Q: What does PET-MAD-S 1.6 (machine-learned potential) give for HfGeZr2O8 (P1) ([100] axis strained uniaxially by -1.5%)?
A: The volume is 11.2 Å³ per atom.

Task: estimate the r²SCAN result for PbSnTe2 (Pmma).
Answer: cell length a 7.891 Å, unit-cell edge length b 4.482 Å, cell length c 7.744 Å, density 7.047 g/cm^3, average nearest-neighbor distance 3.228 Å and shortest Sn–neighbor distance in the first coordination shell 3.204 Å